Relaxed structures from a DFT study of interstitial Cu at the In core of the Lomer edge dislocation in InP (F-43m)

They can include metastable forms and reference structures, such as a clean host or a free molecule. Learned potentials proposed many of the starting structures, and made any amorphous part.

The defect in the dipole's cell (CuIn280P280, charge +1), relaxed in r2SCAN:
561
Lattice="20.6708 -20.9767 -2.0937 20.6722 20.9767 2.0832 0 0 16.707" pbc="T T T"
In 20.7 -18.764 -0.004
P 22.859 -17.263 -0.008
P 18.727 -17.212 -0.005
In 21.263 -12.777 -0.005
In 25.396 -12.803 -0.005
In 17.21 -12.651 -0.003
In 13.135 -12.455 -0.003
P 23.347 -11.265 -0.005
P 27.554 -11.35 -0.006
P 19.283 -11.206 -0.004
P 11.023 -11.105 -0.002
P 15.233 -11.102 -0.003
In 8.95 -6.945 -0.002
In 13.112 -6.936 -0.003
In 17.202 -6.843 -0.003
In 21.207 -6.746 -0.005
In 25.36 -6.74 -0.006
In 29.584 -6.654 -0.007
In 33.804 -6.655 -0.008
P 11.027 -5.559 -0.002
P 6.974 -5.373 -0.002
P 15.12 -5.444 -0.003
P 19.131 -5.232 -0.004
P 23.241 -5.229 -0.005
P 27.417 -5.178 -0.007
P 35.972 -5.179 -0.008
P 31.694 -5.064 -0.007
Cu 8.533 -3.471 -0.002
In 12.484 -1.272 -0.002
In 9.763 -1.044 -0.002
In 5.735 -0.865 -0.001
In 16.346 -0.85 -0.004
In 1.565 -0.767 0
In 20.486 -0.772 -0.004
In 24.69 -0.739 -0.005
In 28.969 -0.651 -0.007
In 34.418 -0.65 -0.008
In 38.699 -0.738 -0.009
P 20.224 -20.208 2.085
In 23.123 -15.787 2.082
In 19.002 -15.746 2.084
P 21.11 -14.253 2.083
P 25.278 -14.313 2.083
P 17.117 -14.084 2.085
In 19.3 -9.76 2.085
In 23.366 -9.763 2.083
In 27.549 -9.799 2.082
In 11.028 -9.703 2.085
In 15.224 -9.702 2.086
P 8.921 -8.338 2.088
P 13.125 -8.332 2.089
P 17.275 -8.259 2.087
P 25.453 -8.259 2.082
P 21.316 -8.223 2.084
P 29.622 -8.209 2.082
In 11.038 -4.162 2.101
In 15.007 -4.035 2.088
In 18.907 -3.772 2.085
In 23.02 -3.744 2.083
In 27.264 -3.666 2.082
In 36.12 -3.667 2.08
In 31.692 -3.513 2.081
P 9.075 -2.594 2.066
P 12.979 -2.61 2.093
P 5.229 -2.269 2.103
P 16.796 -2.283 2.087
P 20.886 -2.224 2.085
P 25.049 -2.21 2.083
P 38.335 -2.209 2.079
P 29.365 -2.119 2.082
P 34.021 -2.119 2.08
In 8.502 2.037 2.094
In 13.54 2.007 2.087
In 4.209 2.18 2.086
In 17.835 2.181 2.085
In 22.014 2.21 2.084
In 26.104 2.246 2.083
In 37.282 2.248 2.079
In 29.917 2.755 2.081
In 33.469 2.756 2.081
P 11.02 3.21 2.086
P 6.452 3.619 2.088
P 15.584 3.608 2.085
P 19.857 3.716 2.084
P 23.987 3.763 2.083
P 27.81 4.068 2.082
P 35.576 4.069 2.08
P 31.693 4.469 2.081
In 8.944 8.012 2.087
In 13.1 8.009 2.086
In 17.319 8.169 2.085
In 21.454 8.2 2.084
In 25.507 8.322 2.082
In 29.585 8.521 2.082
P 11.023 9.605 2.087
P 15.161 9.625 2.085
P 19.369 9.71 2.085
P 23.436 9.773 2.083
P 27.483 9.871 2.082
In 17.357 14.236 2.085
In 21.513 14.23 2.084
In 25.534 14.176 2.082
P 19.48 15.748 2.084
P 23.588 15.759 2.083
In 6.992 -4.024 2.222
In 20.699 -18.764 4.173
P 22.855 -17.258 4.172
P 18.726 -17.211 4.172
In 21.263 -12.777 4.171
In 25.396 -12.804 4.172
In 17.209 -12.651 4.174
In 13.133 -12.454 4.174
P 27.554 -11.35 4.171
P 23.347 -11.266 4.172
P 19.283 -11.206 4.173
P 11.022 -11.102 4.174
P 15.232 -11.103 4.175
In 8.968 -6.95 4.183
In 13.104 -6.929 4.178
In 17.197 -6.84 4.176
In 21.206 -6.746 4.173
In 25.359 -6.739 4.171
In 29.583 -6.654 4.17
In 33.802 -6.655 4.169
P 11.025 -5.552 4.189
P 6.934 -5.486 4.234
P 15.117 -5.442 4.179
P 19.129 -5.232 4.174
P 23.239 -5.229 4.172
P 27.416 -5.178 4.17
P 35.969 -5.179 4.168
P 31.693 -5.063 4.169
In 9.674 -1.183 4.191
In 12.416 -1.246 4.17
In 1.558 -0.766 4.181
In 5.707 -0.834 4.193
In 16.328 -0.849 4.175
In 20.48 -0.771 4.173
In 24.688 -0.739 4.171
In 28.968 -0.651 4.17
In 34.417 -0.65 4.169
In 38.696 -0.738 4.168
P 7.926 0.618 4.168
P 14.107 0.612 4.173
P 3.741 0.744 4.18
P 18.293 0.735 4.172
P 22.486 0.765 4.172
P 26.701 0.825 4.171
P 36.684 0.826 4.167
P 30.576 1.374 4.169
P 32.809 1.374 4.169
In 11.021 4.808 4.177
In 6.652 5.11 4.179
In 15.39 5.101 4.174
In 19.593 5.19 4.173
In 23.713 5.228 4.171
In 27.696 5.501 4.17
In 35.692 5.502 4.169
In 31.694 5.822 4.169
P 8.92 6.443 4.175
P 13.123 6.441 4.174
P 17.434 6.66 4.173
P 21.606 6.724 4.171
P 25.597 6.891 4.171
P 29.588 7.131 4.17
P 33.799 7.131 4.169
In 11.023 11.168 4.175
In 15.167 11.175 4.174
In 19.352 11.212 4.173
In 23.426 11.227 4.164
In 27.495 11.27 4.171
P 17.265 12.716 4.173
P 25.457 12.735 4.16
P 13.095 12.767 4.174
P 21.404 12.754 4.172
In 19.69 17.233 4.173
In 23.793 17.21 4.18
P 21.821 18.759 4.173
P 20.226 -20.21 6.26
In 23.121 -15.782 6.26
In 19.001 -15.746 6.261
P 21.108 -14.251 6.26
P 25.281 -14.316 6.259
P 17.117 -14.084 6.262
In 19.299 -9.76 6.262
In 23.365 -9.763 6.26
In 27.549 -9.799 6.259
In 11.029 -9.707 6.267
In 15.222 -9.701 6.264
P 8.924 -8.344 6.272
P 13.123 -8.331 6.266
P 17.274 -8.259 6.264
P 25.452 -8.259 6.259
P 21.315 -8.223 6.261
P 29.621 -8.209 6.258
In 11.017 -4.131 6.269
In 7.059 -4.011 6.285
In 14.985 -4.018 6.263
In 18.902 -3.769 6.261
In 23.018 -3.743 6.26
In 27.263 -3.666 6.259
In 36.121 -3.666 6.257
In 31.692 -3.513 6.258
P 9.07 -2.576 6.252
P 12.968 -2.585 6.267
P 5.247 -2.283 6.268
P 16.791 -2.282 6.262
P 20.883 -2.224 6.261
P 25.047 -2.21 6.26
P 38.336 -2.21 6.256
P 29.364 -2.119 6.259
P 34.021 -2.118 6.257
In 8.504 2.011 6.266
In 13.537 2.006 6.263
In 4.206 2.187 6.269
In 17.834 2.18 6.261
In 22.013 2.209 6.26
In 26.103 2.246 6.259
In 37.282 2.247 6.256
In 29.917 2.755 6.258
In 33.469 2.756 6.258
P 11.019 3.205 6.262
P 6.459 3.608 6.263
P 15.583 3.606 6.261
P 19.855 3.714 6.26
P 23.986 3.763 6.26
P 27.809 4.067 6.258
P 35.576 4.068 6.257
P 31.692 4.469 6.257
In 8.944 8.011 6.264
In 13.099 8.008 6.263
In 17.318 8.169 6.261
In 21.456 8.202 6.257
In 25.504 8.323 6.259
In 29.584 8.523 6.258
P 11.022 9.604 6.263
P 15.161 9.624 6.262
P 19.368 9.71 6.261
P 23.436 9.778 6.253
P 27.481 9.872 6.259
In 25.503 14.124 6.268
In 17.354 14.235 6.262
In 21.505 14.229 6.262
P 19.474 15.748 6.262
P 23.584 15.744 6.264
In 20.699 -18.764 8.348
P 22.855 -17.258 8.347
P 18.726 -17.211 8.349
In 21.263 -12.778 8.35
In 25.396 -12.805 8.346
P 27.554 -11.35 8.347
P 23.347 -11.266 8.347
In 21.203 -6.745 8.349
In 25.358 -6.739 8.347
In 29.582 -6.654 8.346
In 33.801 -6.655 8.346
P 19.127 -5.231 8.349
P 23.238 -5.228 8.348
P 27.415 -5.178 8.347
P 35.969 -5.179 8.345
P 31.692 -5.063 8.346
In 20.479 -0.77 8.349
In 24.687 -0.739 8.348
In 28.968 -0.65 8.347
In 34.417 -0.65 8.345
In 38.696 -0.738 8.344
P 18.293 0.735 8.349
P 22.486 0.765 8.349
P 26.7 0.825 8.348
P 36.684 0.826 8.344
P 30.576 1.374 8.346
P 32.809 1.374 8.346
In 19.592 5.19 8.348
In 23.711 5.228 8.348
In 27.695 5.502 8.346
In 35.691 5.502 8.345
In 31.693 5.822 8.346
P 17.433 6.659 8.349
P 21.605 6.724 8.345
P 25.596 6.891 8.346
P 29.587 7.131 8.345
P 33.799 7.13 8.344
In 19.347 11.21 8.35
In 27.493 11.271 8.349
P 21.397 12.751 8.349
P 21.828 18.754 8.349
In 17.21 -12.652 8.35
In 13.137 -12.459 8.351
P 19.284 -11.207 8.35
P 11.025 -11.111 8.351
P 15.233 -11.105 8.35
In 8.953 -6.929 8.352
In 13.096 -6.921 8.351
In 17.191 -6.835 8.35
P 11.019 -5.543 8.351
P 6.933 -5.447 8.352
P 15.111 -5.436 8.351
In 9.651 -1.225 8.351
In 12.39 -1.221 8.352
In 1.561 -0.767 8.354
In 5.717 -0.841 8.353
In 16.324 -0.847 8.35
P 7.933 0.613 8.352
P 14.109 0.614 8.351
P 3.747 0.737 8.354
In 11.02 4.804 8.351
In 6.655 5.103 8.352
In 15.388 5.099 8.35
P 8.92 6.441 8.352
P 13.123 6.439 8.351
In 11.021 11.167 8.351
In 15.164 11.175 8.351
In 23.41 11.21 8.35
P 17.261 12.716 8.35
P 25.438 12.709 8.355
P 13.093 12.767 8.351
In 19.693 17.234 8.35
In 23.808 17.209 8.352
P 20.224 -20.208 10.436
In 23.123 -15.787 10.438
In 19.002 -15.747 10.438
P 21.11 -14.254 10.438
P 25.278 -14.313 10.435
P 17.117 -14.085 10.439
In 19.299 -9.759 10.437
In 23.365 -9.763 10.436
In 27.549 -9.799 10.435
In 11.029 -9.707 10.436
In 15.222 -9.7 10.437
P 8.924 -8.344 10.432
P 13.123 -8.331 10.435
P 17.273 -8.258 10.436
P 25.452 -8.259 10.435
P 21.315 -8.223 10.437
P 29.621 -8.209 10.435
In 11.017 -4.131 10.434
In 7.059 -4.011 10.419
In 14.985 -4.018 10.438
In 18.902 -3.769 10.437
In 23.018 -3.743 10.436
In 27.263 -3.666 10.435
In 36.121 -3.666 10.434
In 31.692 -3.513 10.434
P 12.968 -2.585 10.436
P 5.247 -2.283 10.437
P 16.791 -2.282 10.437
P 20.883 -2.224 10.437
P 25.047 -2.21 10.436
P 38.336 -2.21 10.432
P 29.364 -2.119 10.435
P 34.021 -2.119 10.434
In 8.504 2.011 10.438
In 13.538 2.007 10.438
In 4.206 2.187 10.438
In 17.835 2.181 10.437
In 22.012 2.21 10.437
In 26.103 2.247 10.436
In 37.282 2.248 10.433
In 29.916 2.756 10.435
In 33.468 2.756 10.434
P 11.019 3.205 10.44
P 6.459 3.608 10.442
P 15.583 3.606 10.44
P 19.856 3.717 10.438
P 23.986 3.764 10.437
P 27.809 4.069 10.435
P 35.576 4.069 10.434
P 31.692 4.47 10.434
In 8.944 8.01 10.44
In 13.098 8.008 10.439
In 17.316 8.168 10.438
In 21.448 8.193 10.437
In 25.504 8.321 10.436
In 29.583 8.52 10.435
P 11.022 9.604 10.44
P 15.159 9.624 10.439
P 19.365 9.708 10.438
P 23.428 9.764 10.436
P 27.481 9.868 10.436
In 25.519 14.14 10.436
In 17.353 14.236 10.438
In 21.507 14.229 10.437
P 19.474 15.747 10.438
P 23.584 15.743 10.437
P 9.07 -2.576 10.451
In 20.7 -18.765 12.526
P 22.859 -17.263 12.527
P 18.727 -17.212 12.526
In 21.263 -12.777 12.525
In 25.396 -12.803 12.524
In 17.209 -12.651 12.526
In 13.133 -12.454 12.528
P 23.346 -11.265 12.524
P 27.554 -11.35 12.523
P 19.283 -11.206 12.526
P 11.022 -11.102 12.529
P 15.232 -11.103 12.525
In 8.968 -6.95 12.521
In 13.104 -6.929 12.523
In 17.197 -6.84 12.525
In 21.206 -6.746 12.525
In 25.359 -6.739 12.524
In 29.583 -6.654 12.523
In 33.802 -6.655 12.522
P 11.025 -5.552 12.514
P 6.934 -5.486 12.469
P 15.117 -5.442 12.523
P 19.13 -5.232 12.525
P 23.239 -5.229 12.525
P 27.416 -5.178 12.524
P 35.969 -5.179 12.522
P 31.693 -5.063 12.523
In 9.674 -1.182 12.511
In 12.416 -1.246 12.533
In 1.558 -0.766 12.527
In 5.707 -0.834 12.513
In 16.328 -0.848 12.525
In 20.48 -0.77 12.525
In 24.688 -0.739 12.525
In 28.968 -0.65 12.524
In 34.417 -0.65 12.522
In 38.696 -0.738 12.52
P 7.926 0.619 12.537
P 14.107 0.612 12.528
P 3.741 0.744 12.527
P 18.294 0.736 12.526
P 22.486 0.765 12.525
P 26.701 0.825 12.524
P 36.684 0.826 12.521
P 30.576 1.374 12.523
P 32.809 1.374 12.523
In 11.021 4.808 12.525
In 6.652 5.11 12.526
In 15.389 5.101 12.527
In 19.592 5.19 12.527
In 23.712 5.228 12.526
In 27.696 5.502 12.524
In 35.692 5.502 12.523
In 31.693 5.822 12.523
P 8.92 6.443 12.528
P 13.123 6.441 12.528
P 17.434 6.66 12.527
P 21.605 6.725 12.529
P 25.596 6.891 12.525
P 29.587 7.131 12.525
P 33.799 7.13 12.524
In 11.021 11.167 12.528
In 15.164 11.175 12.527
In 19.347 11.21 12.526
In 23.41 11.21 12.522
In 27.493 11.271 12.522
P 17.261 12.716 12.527
P 25.437 12.709 12.517
P 13.093 12.767 12.528
P 21.397 12.751 12.525
In 19.693 17.234 12.525
In 23.808 17.209 12.521
P 21.828 18.754 12.524
In 6.992 -4.023 14.482
P 20.23 -20.21 14.614
In 23.122 -15.784 14.613
In 19.001 -15.746 14.614
P 21.109 -14.252 14.614
P 25.277 -14.311 14.613
P 17.117 -14.084 14.615
In 19.3 -9.761 14.614
In 23.366 -9.763 14.613
In 27.549 -9.799 14.612
In 11.028 -9.703 14.618
In 15.224 -9.702 14.614
P 8.921 -8.338 14.616
P 13.125 -8.332 14.613
P 17.275 -8.259 14.614
P 25.453 -8.259 14.612
P 21.316 -8.223 14.614
P 29.622 -8.209 14.612
In 11.038 -4.162 14.601
In 15.007 -4.034 14.614
In 18.907 -3.771 14.613
In 23.021 -3.744 14.613
In 27.264 -3.666 14.612
In 36.12 -3.666 14.61
In 31.692 -3.513 14.611
P 9.075 -2.594 14.637
P 12.979 -2.61 14.61
P 5.229 -2.269 14.603
P 16.796 -2.282 14.613
P 20.886 -2.224 14.613
P 25.049 -2.21 14.613
P 38.335 -2.209 14.609
P 29.365 -2.119 14.612
P 34.021 -2.118 14.611
In 8.502 2.037 14.611
In 13.54 2.007 14.614
In 4.209 2.18 14.621
In 17.835 2.18 14.614
In 22.013 2.21 14.614
In 26.104 2.246 14.613
In 37.283 2.247 14.61
In 29.917 2.755 14.612
In 33.469 2.756 14.611
P 11.02 3.21 14.617
P 6.452 3.619 14.617
P 15.584 3.608 14.616
P 19.856 3.715 14.615
P 23.987 3.763 14.614
P 27.81 4.067 14.612
P 35.577 4.068 14.611
P 31.693 4.469 14.612
In 8.944 8.012 14.616
In 13.099 8.009 14.616
In 17.318 8.169 14.615
In 21.456 8.202 14.617
In 25.505 8.323 14.613
In 29.584 8.523 14.612
P 11.022 9.605 14.616
P 15.161 9.625 14.616
P 19.368 9.71 14.615
P 23.436 9.778 14.619
P 27.481 9.872 14.612
In 25.503 14.124 14.603
In 17.354 14.235 14.615
In 21.505 14.229 14.612
P 19.474 15.748 14.614
P 23.584 15.744 14.609
P 7.919 0.644 16.706
P 14.129 0.62 16.704
P 3.765 0.722 16.707
P 18.303 0.739 16.703
P 22.49 0.766 16.702
P 26.702 0.825 16.701
P 36.687 0.826 16.698
P 30.577 1.373 16.7
P 32.81 1.374 16.7
In 11.02 4.811 16.705
In 6.652 5.112 16.706
In 15.389 5.102 16.704
In 19.593 5.19 16.703
In 23.713 5.228 16.702
In 27.696 5.501 16.7
In 35.691 5.502 16.699
In 31.694 5.822 16.7
P 8.919 6.445 16.705
P 13.123 6.441 16.705
P 17.434 6.66 16.704
P 21.606 6.724 16.703
P 25.597 6.891 16.701
P 29.588 7.131 16.7
P 33.799 7.131 16.699
In 11.022 11.168 16.705
In 15.167 11.176 16.704
In 19.352 11.212 16.703
In 23.426 11.227 16.708
In 27.495 11.27 16.7
P 17.265 12.716 16.704
P 25.457 12.735 16.712
P 13.095 12.767 16.704
P 21.404 12.755 16.703
In 19.69 17.233 16.702
In 23.793 17.21 16.694
P 21.821 18.759 16.701
